Compound & Symmetry & Functional & Result & experimental value \\
\hline
Cr2MnRb2Se6 & C2/m & DFT-HSE06 & theoretical least direct gap 0.72 eV & - \\
BaMgZn2Al & I4mm & DFT-r2SCAN & wavelength (dip in reflectance) 470 nm; reflectance (dip in reflectance) 52 % & - \\
ZnSc6S4 & Cmcm & DFT-r2SCAN & electrons per atom (filled shells, Zn 3d) 9.9; band centre from the Fermi level (filled shells, Zn 3d) -7.12 eV; electrons per atom (filled shells, Sc 3d) 2.0; band centre from the Fermi level (filled shells, Sc 3d) -2.64 eV; electrons per atom (filled shells, S 3p) 4.7; band centre from the Fermi level (filled shells, S 3p) -5.57 eV & - \\
Y2PdZn & P21/m & DFT-r2SCAN & quadrupole coupling size (Zn) 15.4 MHz; highest NQR line (Zn) 4.63 MHz & - \\
CrIrO6Zn & P4_2nm & DFT-r2SCAN & bulk over shear modulus 2.52; longitudinal sound speed 6.56 km/s; transverse sound speed 3.34 km/s; mean sound speed 3.74 km/s; Debye temperature 514 K; minimum lattice thermal conductivity 1.6 W/(m K) & - \\
HfIn6Mg5 & Immm & DFT-r2SCAN & colour CIELAB (L*) 87; colour CIELAB (a*) 0.00; colour CIELAB (b*) 0.00; colour CIELAB (C*) 0.00 & - \\
Ca2O8Pd3 & C2/m & DFT-r2SCAN & shear modulus 46.9 GPa; Young's modulus 125 GPa; Poisson ratio 0.34; density 5.29 g/cm³; hydrostatic bulk modulus 127 GPa; universal anisotropy index 0.43 & - \\
Ho5Ga3 & P63/mcm & DFT-r2SCAN & volume 25.6 Å³ per atom & - \\
(NH4)2CuCl4·2H2O & P4_2/mnm & r²SCAN+rVV10 & hole mass (in the ab plane) 4.7 m_e; hole mass (along c) 9.6 m_e & - \\
ordered Mg0.5Zn0.5Ga & Pnma & DFT-r2SCAN & plasma frequency 5.61 eV; rms Fermi velocity 9.14 ×10⁵ m/s; resistivity times mean free path 15.1 ×10⁻¹⁶ Ω m²; lowest plasma frequency 3.96 eV; highest plasma frequency 6.28 eV; resistivity times mean free path along best axis 12.2 ×10⁻¹⁶ Ω m² & - \\
Ni5Si4Y2 & Fmmm & DFT-r2SCAN & unscreened plasma energy of free electrons 3.78 eV; least unscreened plasma energy over polarisations 3.43 eV; lowest plasmon 17.44 eV; sunlight absorbed by an opaque piece 46 %; daylight through a 10 nm film 43 %; width of hyperbolic range 0.00 eV & - \\
NbTaW & Fmm2 & DFT-r2SCAN & shear modulus 57.5 GPa; Young's modulus 159 GPa; Poisson ratio 0.38; density 14.7 g/cm³; hydrostatic bulk modulus 223 GPa; universal anisotropy index 0.36 & NbTaW (bcc, Im-3m): Young's modulus 316.7 GPa (film, nanoindentation) \\